DFT results

HfPd2Ni [I4/mmm] / HSE06 / average volume per atom: 15.0 Å³/atom
LaPt3Cu2 [P6/mmm] / MACE-MPA-0 (machine-learned potential) / enthalpy of formation: -0.69 eV atom⁻¹
Mo2Pt3Ni [P-6m2] / HSEsol / B0: 290 GPa
HfTeH2 [R-3m] / rev-vdW-DF2 / softest optical mode frequency at q = 0 (negative if unstable): 37.56 cm-1
PbZn2Te3 [Imm2] / PBEsol / enthalpy of formation: -0.26 eV atom⁻¹
Co2RhNi3Cd6 [Immm] / r2SCAN (remark: doubtful: two programs disagree under PBEsol) / spin polarisation near the Fermi level: -13.24 %
Hf2SnS6 [P-3m1] / r²SCAN+rVV10 / calculated smallest valence-to-conduction band gap at the same k-point: 2.056 eV
RhCo7 [Fm-3m] / r2SCAN (remark: without LO-TO splitting) / highest phonon wavenumber at q = 0 (without LO–TO splitting): 285 cm-1
MgCd3Se4 [P-43m] / r2SCAN / maximum zone-centre vibrational frequency of the computational cell: 275.0 cm-1
zinc-blende ZnSe [F-43m] / r2SCAN / calculated energy band gap: 1.87 eV [expt.: band gap = 2.69 eV]
Sr4Zr3PbO12 [Im-3m] / BEEF-vdW / Voigt–Reuss–Hill shear modulus: 79.21 GPa / VRH-averaged elastic modulus E: 199.2 GPa / C11: 271.0 GPa / C12: 70.04 GPa / C44: 67.52 GPa
Mn3Fe2NiAl6 [Cmmm] / MACE-MPA-0 (machine-learned potential) / B0: 125 GPa
MoCuAl [Imma] / PBEsol (remark: without LO-TO splitting) / highest phonon wavenumber at q = 0 (without LO–TO splitting): 547 cm-1
SnPbHgO2Cl2 [Cm] / DD-r²SCANH / calculated energy band gap: 3.57 eV
HfPbGe2O8 [Cmmm] / r²SCAN0 / calculated smallest valence-to-conduction band gap at the same k-point: 3.603 eV
In3AlAs3Sb [Pmm2], at 2 GPa / N12-SX / calculated smallest valence-to-conduction band gap at the same k-point: 0.782 eV
GaPSe4 [P-42c], at 1.5 GPa / rVV10 (remark: without LO-TO splitting) / highest phonon wavenumber at q = 0 (without LO–TO splitting): 413 cm-1
SrRh2As2 [I4/mmm] / r2SCAN / B0: 86 GPa
Ti2Co [I4/mmm] / OFR2 / net magnetic moment μ: 0.14 μB per atom
TaAsSe [Pbcm] / HISS / calculated energy band gap: 0.00 eV
Pb4SbSe2Br [I4/mmm] / HSE06 / enthalpy of formation: -0.44 eV atom⁻¹
Nb2WMo [P4/mmm] / HSE06 / calculated energy band gap: 0.00 eV
Sr2PoS [P4/mmm] / rSCAN / average volume per atom: 34.3 Å³/atom
Hf2ZrTaTi8 [C2/m] / PBEsol / enthalpy of formation: 0.03 eV atom⁻¹